Simulation summary

1. Mn₂O₃ (manganic oxide) (Fdd2): r²SCAN+rVV10 formation energy -2.1 eV/atom [lab value: Mn2O3 (cubic, Ia-3): formation enthalpy -959 kJ/mol]
2. Ti₆Si₂B (P6̄2m): DFT-PBE formation energy -0.7 eV/atom
3. Al₃O₃(BO₃) (P6₃/m): DFT-HSE06 formation energy -3.0 eV/atom
4. ReCl₄ (rhenium(IV) chloride) (Fdd2): r²SCAN+rVV10 formation energy -0.9 eV/atom
5. Ho2O2BrCl (Pmma): DFT-PBE formation energy -3.0 eV/atom
6. Cu2CdGeS4 (I-42m): DFT-PBE formation energy -0.4 eV/atom
7. CuMnS₂ (I4̄2d): DFT-PBE formation energy -0.4 eV/atom
8. V₅O₁₁ (C2): DFT-r2SCAN formation energy -2.5 eV/atom